Computed values

Sc3GaAl2N6 (P1) / r²SCAN0 / calculated maximum bandgap in the neighbourhood of the Fermi energy: 4.872 eV / calculated energy gap between occupied and unoccupied states: 4.872 eV
BAs (P63/mmc), 2D sheet, 1-layer-thick film / rev-vdW-DF2 / valence band maximum below the vacuum level: 5.1 eV
bcc W, niobium substitutional, on 1 of 32 sublattice sites / DFT-PBEsol / energy of substitution: -0.3 eV
VO2, (100)-oriented slab, t ≈ 9 Å, outermost O atoms replaced with Se / DFT-PBE / net spin moment: 0.4 Bohr magnetons per atom